DFT results

With r2SCAN, we obtain for the (110) facet of intermetallic Mg₃RhCu₂ in P4/mmm (thickness t = 8.9 Å) a surface energy of 1.35 J/m2. With r2SCAN+D3(BJ), we obtain for the (100) facet of ScGeTaO₆ in P4₂nm (thickness t = 4.6 Å) a surface energy of 1.32 J/m2. With LDA, we obtain for the (010) surface of RbAuSeS2 in C2/c (12.4 Å film) (remark: doubtful: it includes the strain energy of another functional's geometry) a surface energy of 0.26 J/m2. Calculations on the (10-10) facet of ScRhAs (scandium rhodium arsenide) in P-62m (thickness t = 5.7 Å) with PBEsol yield a surface energy of 1.83 J/m2. Calculations on the (10-10) facet of intermetallic FeCoNi₂ in P-3m1 (thickness t = 4.3 Å) with MEAM (force field) yield a surface energy of 1.84 J/m2. Calculations on the (100) facet of InGa₄P₂As₃ in I-4m2 (thickness t = 6.0 Å) with HSE06 yield a surface energy of 0.75 J/m2. Calculations on the (100) facet of CaRuIrSi₂ (calcium ruthenium iridium silicide) in I-4m2 (thickness t = 4.1 Å) with PET-OMat-S (machine-learned potential) yield a surface energy of 1.84 J/m2. Calculations on the (010) facet of Y₆GaTe₅ (yttrium gallium telluride) in C2/m (thickness t = 12.8 Å) with PET-OMat-S (machine-learned potential) yield a surface energy of 0.53 J/m2. Calculations on the (100) facet of In₄SnTe₅ (indium tin telluride) in I4/mmm (thickness t = 8.8 Å) with r2SCAN+D3(BJ)+SOC (remark: doubtful: it includes the strain energy of another functional's geometry) yield a surface energy of 0.39 J/m2. With BEEF-vdW, we obtain for the (100) facet of ScCuSe₂ (scandium copper selenide) in C2/m (thickness t = 12.5 Å) (remark: doubtful: it includes the strain energy of another functional's geometry) a surface energy of 0.33 J/m2. With SG4, we obtain for the (100) facet of intermetallic Ta₂NbMo₅ in I4/mmm (thickness t = 11.2 Å) (remark: doubtful: it includes the strain energy of another functional's geometry) a surface energy of 3.12 J/m2. With HSE06, we obtain for the (10-11) facet of intermetallic Ti₇Co₆ in R-3m (thickness t = 8.3 Å) (remark: doubtful: it includes the strain energy of another functional's geometry) a surface energy of 2.61 J/m2. Calculations on the (100) facet of TiCuSb (titanium copper antimonide) in I4/mmm (thickness t = 11.6 Å) with PBEsol yield a surface energy of 1.38 J/m2. With MEAM (force field), we obtain for the (001) surface of Pd8Al in I4/mmm (3.9 Å film) a surface energy of 1.73 J/m2. With LDA, we obtain for the (100) surface of CaAuBi2 in P4/nmm (11.7 Å film) (remark: doubtful: it includes the strain energy of another functional's geometry) a surface energy of 0.68 J/m2. Calculations on the (101) facet of intermetallic Fe₅CoNi₄ in P4/m (thickness t = 8.9 Å) with r2SCAN+rVV10 (remark: doubtful: it includes the strain energy of another functional's geometry) yield a surface energy of 3.01 J/m2.